DFT (PBE) run on Fe2CuPtNi4 (P2/m), 2 + 2 superlattice finished: calculated density = 10.44 g/cm3, average nearest-neighbor distance = 2.519 Å, cell parameter a = 4.417 Å, b lattice parameter = 2.602 Å, unit-cell parameter c = 16.84 Å, conventional unit cell angle β = 95.78 deg
DFT (r2SCAN) run on ZrHfCN (P4/mmm) finished: calculated density = 9.995 g/cm3, average nearest-neighbor distance = 2.306 Å, cell parameter a = 3.262 Å, unit-cell parameter c = 4.618 Å, mean interatomic distance between zirconium and its 6 nearest neighbouring atoms = 2.307 Å
DFT (r2SCAN) run on orthorhombic Ag3Al3Li2 (Pmmn), 2:2 superlattice finished: calculated density = 5.479 g/cm3, average nearest-neighbor distance = 2.725 Å, cell parameter a = 4.022 Å, b lattice parameter = 7.874 Å, unit-cell parameter c = 8.009 Å, mean interatomic distance between silver and its 12 nearest neighbouring atoms = 2.839 Å
DFT (PBE) run on Ta2AsP (Imm2) finished: calculated density = 11.59 g/cm3, average nearest-neighbor distance = 2.560 Å, cell parameter a = 3.379 Å, b lattice parameter = 3.420 Å, unit-cell parameter c = 11.60 Å, mean interatomic distance between tantalum and its 6 nearest neighbouring atoms = 2.586 Å